First-principles data

* trigonal CoSO [P3m1], neutral interstitial B, 27 atoms per supercell, pure elements as reference: GGA-PBEsol (remark: doubtful: it includes the strain energy of another functional's geometry) formation energy -3.8 eV
* Bi5SbTe6 [P3m1], neutral Te vacancy (site 3 of 6), 36-atom cell, from the pure elements: PET-OMat-S+D3(BJ) (machine-learned potential) formation energy 1.7 eV
* trigonal ordered W₀.₅Mo₀.₅N [P3m1], neutral N monovacancy (site 3 of 4), 32 atoms per supercell, pure elements as reference: GGA-PBEsol formation energy 1.6 eV
* B6P [R-3m], neutral O interstitial, 28-atom cell, P-rich: WC (remark: doubtful: it includes the strain energy of another functional's geometry) formation energy -0.8 eV
* YBa2Cu3O7 [Pmmm], neutral Cu vacancy (site 1 of 2), 26-atom cell, from the pure elements: MACE-MPA-0 (machine-learned potential) formation energy 1.1 eV
* cubic Ti₂VPt intermetallic [Fm-3m], neutral Pt monovacancy, 32 atoms per supercell, pure elements as reference: GGA-PBE (remark: doubtful: it includes the strain energy of another functional's geometry) formation energy 4.1 eV
* rhombohedral CoPd intermetallic [R-3m], neutral Co monovacancy, 32-atom simulation cell, Pd-rich chemical potentials: PET-OMat-S (machine-learned potential) formation energy 1.3 eV
* cubic calcium disilicide (CaSi₂) [P4₃32], neutral Ca antisite on the Si site, 24-atom simulation cell, Si-rich chemical potentials: GGA-PBE (remark: doubtful) formation energy 2.2 eV
* rhombohedral strontium zirconium arsenide SrZrAs₂ [R-3m], neutral Zr antisite on the Sr site, 28 atoms per supercell, pure elements as reference: PET-OMAD-S (machine-learned potential) formation energy 0.7 eV
* orthorhombic BaSi₆N₈O [Imm2], neutral Si self-interstitial, 32 atoms per supercell, pure elements as reference: rev-vdW-DF2 (remark: doubtful: it includes the strain energy of another functional's geometry) formation energy 4.6 eV
* Cs2AgAlCl6 [Fm-3m], neutral Cs vacancy, 40-atom cell, from the pure elements: PBE+D3(BJ) (remark: doubtful: it includes the strain energy of another functional's geometry) formation energy 5.4 eV
* trigonal Sn₂SiGe₃ [P3m1], neutral Ge monovacancy (next to 1 Ge and 3 Si), 24 atoms per supercell, pure elements as reference: SevenNet-0 (machine-learned potential) formation energy 0.6 eV
* cubic Zr₄CN₃ [Pm-3m], neutral Zr monovacancy (next to 2 C and 4 N), 32 atoms per supercell, pure elements as reference: r²SCAN (remark: doubtful: it includes the strain energy of another functional's geometry) formation energy 4.4 eV
* trigonal ordered Hf₀.₅Zr₀.₅Se₂ [P-3m1], neutral interstitial Cu, 24 atoms per supercell, pure elements as reference: PET-OMat-S+D3(BJ) (machine-learned potential) formation energy 0.3 eV
* orthorhombic nickel trialuminide (NiAl₃) [Cmmm], neutral Al monovacancy (next to 10 Al and 2 Ni), 32-atom simulation cell, Ni-rich chemical potentials: r²SCAN (remark: doubtful) formation energy 0.3 eV
* alpha-germanium monoselenide, neutral Se monovacancy, 32-atom simulation cell, Se-rich chemical potentials: rev-vdW-DF2 formation energy 2.1 eV
* trigonal GeBiSb₃Te₇ [P3m1], neutral Sb antisite on the Te site (site 4 of 7), 36 atoms per supercell, pure elements as reference: PET-OMat-S (machine-learned potential) (remark: doubtful: it includes the strain energy of another functional's geometry) formation energy 0.7 eV
* tetragonal RbAu₄In₂ intermetallic [I4/mcm], neutral In antisite on the Au site, 28 atoms per supercell, pure elements as reference: GGA-PBEsol formation energy 0.1 eV
* A15 niobium-germanium, neutral interstitial H, 32-atom simulation cell, Ge-rich chemical potentials: PET-OMat-S (machine-learned potential) formation energy -0.2 eV
* rock-salt hafnium mononitride [Fm-3m], neutral N monovacancy, 32-atom simulation cell, N-rich chemical potentials: PET-OMat-S (machine-learned potential) formation energy 3.4 eV
* trigonal Sn₃Ge₄Si₅ [P3m1], neutral Si antisite on the Ge site (site 2 of 4), 36 atoms per supercell, pure elements as reference: PET-OMat-S (machine-learned potential) formation energy 0.1 eV
* trigonal TiZrS₂Se₂ [P3m1], neutral S monovacancy (next to 3 Zr), biaxially strained by -3% in the (0001) plane, supercell of 24 atoms, pure-element chemical potentials: LDA (remark: doubtful: it includes the strain energy of another functional's geometry) formation energy 3.4 eV
* rhombohedral lanthanum yttrium aluminum oxide LaYAl₂O₆ [R32], neutral O monovacancy (6-fold site), 40 atoms per supercell, pure elements as reference: GGA-PBEsol formation energy 6.3 eV
* rutile GeO2 [P42/mnm], neutral Ge vacancy, 24-atom cell, Ge-rich: GGA-PBEsol formation energy 11.6 eV
* orthorhombic PdNaPSe₄ [Fmmm], neutral P self-interstitial, 28 atoms per supercell, pure elements as reference: GGA-PBEsol formation energy 1.0 eV
* triclinic Al₂In₄As₃Sb₃ [P1], neutral Al monovacancy (next to 3 As and 1 Sb), 24 atoms per supercell, pure elements as reference: MACE-MPA-0 (machine-learned potential) formation energy 1.7 eV
* cubic lithium barium hydride (LiBaH₃) [Pm-3m], neutral H monovacancy, 40 atoms per supercell, pure elements as reference: r²SCAN (remark: doubtful: it includes the strain energy of another functional's geometry) formation energy 1.4 eV
* tetragonal ordered Sn₀.₁Si₀.₄Ge₀.₅ [I-4m2], neutral Ge monovacancy (site 1 of 3), 30 atoms per supercell, pure elements as reference: r²SCAN formation energy 1.5 eV
* trigonal ordered Cd₀.₅Zn₀.₅O [P3m1], neutral Zn antisite on the Cd site, 36 atoms per supercell, pure elements as reference: GGA-PBEsol formation energy -1.1 eV
* rhombohedral tungsten titanium carbide WTi₃C₄ [R-3m], neutral C monovacancy (next to 3 Ti and 3 W), 32 atoms per supercell, pure elements as reference: r²SCAN formation energy 0.3 eV
* rhombohedral ordered Sc₀.₈In₀.₂N [R-3m], neutral interstitial F, 30 atoms per supercell, pure elements as reference: GGA-PBE (remark: doubtful: it includes the strain energy of another functional's geometry) formation energy 1.3 eV
* GeSi11 [C2], neutral H interstitial, 36-atom cell, Si-rich: MACE-MPA-0 (machine-learned potential) formation energy 1.1 eV